the reaction CH3OH* → CH3O* + H* on Ru(0001) precovered with 2.5 acac per nm², 1.59 nm² cell, acac: acetylacetonate; harmonic transition-state theory on rev-vdW-DF2 (remark: this method missed its lab check on clean surfaces' barriers; any barrier to entering the layer is left out); log10 of the reactive sticking coefficient at 300 °C, neglecting site blocking by the layer -0.3